Task: estimate the HSE06 result for ZnMoSb in I4mm.
Answer: calculated electronic band gap 0.00 eV

Q: What does GW (G0W0@HSE06) give for tellurium disulfide in C2?
A: The calculated electronic band gap is 2.43 eV.

Q: What does r2SCAN give for Sn2CdPbS4 in P2/m?
A: The minimum optical phonon frequency ω_min at the Γ point (imaginary modes negative) is -42.54 cm^-1.

Q: What does PBEsol give for Cd2MgS3 in P-3m1 ((0001) plane strained biaxially by +1.5%)?
A: The total (electronic + ionic) dielectric constant is 26.8.